Computed values

MgO [Fm-3m], S on O's site, charge +3, spin 1/2, about C1 symmetry / r²SCAN on HSE06 geometries (remark: this charge is never the stable one) / net spin on all the Mg atoms: 0.02 electrons / net spin on all the O atoms: 0.64 electrons / net spin on all the S atoms: 0.34 electrons